{"formula": "Sn3C2Ge", "sg": "Cmc21, No. 36", "xc": "TPSS", "remark": "doubtful: it includes the strain energy of another functional's geometry", "E_f [eV atom⁻¹]": 0.63}
{"formula": "NaCaAsO4", "sg": "Pnma, No. 62", "xc": "LDA", "remark": "doubtful: it includes the strain energy of another functional's geometry", "E_f [eV atom⁻¹]": -2.39}
{"formula": "MnFe4", "sg": "I4/mmm, No. 139", "xc": "PET-OMat-S (machine-learned potential)", "E_f [eV atom⁻¹]": 0.07}
{"formula": "Sr3Si2As4", "sg": "C2/c, No. 15", "xc": "PBEsol+D3", "remark": "doubtful: it includes the strain energy of another functional's geometry", "E_f [eV atom⁻¹]": -0.94}
{"formula": "Sr3HfTiO7", "sg": "I4mm, No. 107", "xc": "PBE", "E_f [eV atom⁻¹]": -3.20}
{"formula": "TaNbVN3", "sg": "P3m1, No. 156", "xc": "revPBE", "remark": "doubtful: it includes the strain energy of another functional's geometry", "E_f [eV atom⁻¹]": -1.09}
{"formula": "CsW2P2", "sg": "I4/mmm, No. 139", "xc": "PBEsol", "E_f [eV atom⁻¹]": -0.27}
{"formula": "willemite-II silicon nitride", "xc": "PBE+D3(BJ)", "remark": "doubtful: it includes the strain energy of another functional's geometry", "E_f [eV atom⁻¹]": -1.14, "observed": "Si3N4 (phase not stated): formation enthalpy = -787.8 kJ/mol, or -1.166 eV/atom (298.15 K)"}